At the DFT-HSE06 level, PtAsP (space group P213, no. 198) shows a theoretical bandgap energy of 1.1 eV. According to r²SCAN+U, Li2Mn3F8 (space group P-1, no. 2) has a theoretical bandgap energy of 3.8 eV. At the DFT-HSE06 level, Gd3RuO7 (space group Cmc21, no. 36) shows a theoretical bandgap energy of 2.2 eV. According to r²SCAN+rVV10, Li2AgSb (space group F-43m, no. 216) has a G of 25 GPa and a Young's modulus of 65 GPa. At the r²SCAN+U level, CuTi2O5 (space group C2/c, no. 15) shows a crystal density of 4.68 g/cm^3 and an energy above the convex hull of competing phases of 57 meV atom⁻¹. At the DFT-r2SCAN level, a (201)-oriented surface of Ca4Ni3C5 (space group C2/m, no. 12) (no spin) shows a surface formation energy of 1.1 J m-2. At the DFT-r2SCAN level, a (110)-oriented surface of Ti2MnCu (space group Fm-3m, no. 225) (no spin) shows an E_vac − E_F of 4.3 eV. At the DFT-r2SCAN level, a (10-14)-oriented surface of HfZrCN (space group R3m, no. 160) shows a surface formation energy of 1.7 J m-2. At the PBEsol+U+V (U and V by linear response) level, Fe7Ti5O18 (space group P1, no. 1) (element: Fe) shows a maximum local magnetic moment (PBEsol+U+V) of 3.90 μ_B. At the derived from r²SCAN and from the RPA on the volume (on r²SCAN's orbitals) level, half-Heusler MgPdSb shows a relative contraction on going to the RPA of 1.6 %. At the DFT-HSE06 level, KInSe2 (space group Fdd2) shows a formation energy per atom of -1.0 eV per atom. At the DFT-r2SCAN level, CoNi4Be (space group P4/mmm, no. 123) shows a total magnetic moment per atom of 0.0 Bohr magnetons per atom. At the DFT-HSE06 level, AgInSiS4 (space group I-4, no. 82) shows a cell volume per atom of 24 Å³/atom. At the the RPA on the volume (on r²SCAN's orbitals) level, Th2NiC2 (space group I4/mmm, no. 139) shows a V_RPA of 17.56 Å³/atom. At the DFT-r2SCAN level, Sr2EuAs4 (space group Fdd2, no. 43) shows a formation energy per atom of -1.2 eV per atom. At the DFT-r2SCAN level, Ba2MgH6 (space group P-3m1, no. 164) shows a reaction energy for H2 evolution of 1.31 eV per molecule and a relative mass loss Δm/m_0 for the first H2 release step of 0.72 %. According to DFT-r2SCAN, Ti2In2N (space group P-3m1, no. 164) has a formation energy per atom of -0.8 eV per atom. At the r²SCAN+rVV10 level, a (101)-oriented surface of Hg2GeSe4 (space group I-4, no. 82) (remark: may be polar) shows a surface formation energy of 0.5 J m-2. According to DFT-r2SCAN, a (031)-oriented surface of HfVMo (space group Imma, no. 74) has a surface formation energy of 2.8 J m-2. According to DFT-r2SCAN, Ag2MgGeTe4 (space group I-42m, no. 121) has a total magnetic moment per atom of 0.0 Bohr magnetons per atom. At the DFT-r2SCAN level, MgSb2O6 (space group P42/mnm) shows an ion-clamped dielectric constant (r²SCAN) of 3.82. According to DFT-HSE06, Hf7TiO16 (space group P1, no. 1) has a cell volume per atom of 11 Å³/atom. At the r²SCAN+U level, CdNi2O4 (space group I41/amd, no. 141) shows a total magnetic moment per atom of 0.3 Bohr magnetons per atom. As measured, CuAlS2 (I-42d) has a bulk modulus of 94 GPa (chalcopyrite). According to the RPA on the bulk modulus (on r²SCAN's orbitals), chalcopyrite CuAlS2 has a random phase approximation (RPA) bulk modulus B of 81.6 GPa.